Compound, Space group, System, Theory, Density of states within about 0.2 eV of the Fermi level [states/eV per atom]
Ir8Pt, I4/mmm, "(100) surface, 8.1 Å film", DFT (PBEsol), 1.220